Simulation summary

Al4 Cd1 O8 Zn1 (F-43m), +3% uniaxial strain along [110] by PBE => mean electron mass 0.31 electron masses
Al1 As1 Ga3 P3 (Cm), +3% uniaxial strain along [010] by PBEsol => volume 21.1 Å³ per atom
Li1 Sc1 (P4mm) by PBEsol => density 2.020 g/cm³, mean distance to the nearest neighbour 2.998 Å, lattice constant a 3.277 Å, lattice constant c 15.89 Å
Fe5 Ni1 O8 (R-3m), +0.75% biaxial strain in the (10-10) plane by PBE (remark: not the ground state; doubtful: the run may have ended in a false, metastable or unconverged electronic or spin state) => volume 10.0 Å³ per atom
Al1 O3 Ti1 (R3c) by MACE-MPA-0 (machine-learned potential) (remark: without LO-TO splitting) => top optical phonon 678 cm⁻¹
Ru5 Ti1 W4 (P4/mmm) by revTPSS => volume 14.4 Å³ per atom
Ge1 N4 Si2 (P1), -0.5% uniaxial strain along [010] by GFN1-xTB (tight binding) => energy relative to the unstrained cell 0.186 meV/atom, uniaxial stress, positive in tension -1.002 GPa
cubic strontium zirconium oxide (Pm-3m), at 3 GPa by WC => computed smallest direct gap 3.579 eV
Lu1 O8 Ta2 Y1 (C2), -2.4% biaxial strain in the (001) plane by mBJ => mean electron mass 2.04 electron masses
zinc-blende AlAs (F-43m), -2% uniaxial strain along [111] by r2SCAN+D4 => energy relative to the unstrained cell 4.057 meV/atom, uniaxial stress, positive in tension -2.839 GPa
MgZrO3 (R3c) by SCAN (remark: doubtful: it includes the strain energy of another functional's geometry) => energy of formation -3.49 eV per atom
As4S3Se3, sheet, +2% biaxial strain in its plane by PBE+D3 (remark: doubtful) => electron affinity 4.60 eV
Au1 Co7 In4 (P2/m) by WC => net moment 0.64 μB per atom
Ge3 Sn1 (R3m), -1.5% uniaxial strain along [11-20] by r2SCAN => mean transverse strain 0.326 %
gallium antimonide-I, -3% uniaxial strain along [111] by PET-OMAD-S (machine-learned potential) => lowest optical phonon at the zone centre (negative if imaginary) 217.4 cm⁻¹
Bi1 Co4 In1 (P-6m2) by PET-OMat-S (machine-learned potential) => volume 14.6 Å³ per atom
Mn4 Se1 Te3 (P4mm) by LDA => volume 23.9 Å³ per atom
MoSSe (P-6m2) by HSE06@PBE => computed smallest direct gap 1.403 eV
Al4 As1 P3 (Amm2) by MACE-MPA-0 (machine-learned potential) => energy of formation -0.59 eV per atom
ReMoS2Te2 (P3m1) by LDA => density of states within about 0.2 eV of the Fermi level 0.417 states/eV per atom
Al2 As1 P1 (R3m), -2.4% biaxial strain in the (0001) plane by PBE => strain normal to the (0001) plane 1.250 %
β-gallium(III) nitride by LDA => computed smallest direct gap 1.951 eV [expt.: band gap = 3.3 eV (cubic)]
In2GaAlSe6, sheet, +6% biaxial strain in its plane by GLLB-SC => mean electron mass 0.37 electron masses
Co1 Ti1 (Pm-3m) by WC => density of states within about 0.2 eV of the Fermi level 1.089 states/eV per atom, mean Fermi velocity 3.198 10⁵ m/s, spin polarisation near the Fermi level 13.38 %, largest spin moment on one atom 0.688 μB
Cs2NaI3 (P-3m1) by PBEsol => hole mass (harmonic mean over directions) 1.121 m_e, shear modulus (Hill average) 4.92 GPa, Young's modulus (Hill average) 12.94 GPa, elastic constant C11 15.55 GPa, elastic constant C12 7.78 GPa
Cr3 O10 Te2 (P-1) by r2SCAN => net moment 0.40 μB per atom
In2 S1 Se1 (P-6m2), -1.6% biaxial strain in the (0001) plane by SevenNet-l3i5+D3(BJ) (machine-learned potential) => energy relative to the unstrained cell 4.282 meV/atom, mean in-plane stress, positive in tension -1.549 GPa
Cs1 Ga1 Te2 (C2/c), -2% biaxial strain in the (010) plane by HSE06@PBE => computed band gap 2.23 eV
As1 Ga1 In1 Sb1 (Pmm2), +1.5% biaxial strain in the (010) plane by r2SCAN => energy relative to the unstrained cell 4.309 meV/atom, mean in-plane stress, positive in tension 1.629 GPa
argutite (germanium oxide), -3% biaxial strain in the (001) plane by PBE => lattice constant a 4.352 Å, lattice constant c 2.968 Å, density 6.183 g/cm³, mean distance to the nearest neighbour 1.878 Å, shortest distance from O to its first shell of neighbours 1.878 Å, longest distance from O to its first shell of neighbours 1.908 Å [expt.: unstrained GeO2 (tetragonal, P42/mnm): a = 4.4, c = 2.9 Å, density = 6.239 g/cm³ (298 K)]
cubic sodium molybdate, -1% uniaxial strain along [001] by LAK (remark: doubtful) => mean electron mass 4.84 electron masses
GaAlAsSb (Pmm2) by PW91 (remark: doubtful: it includes the strain energy of another functional's geometry) => energy of formation -0.28 eV per atom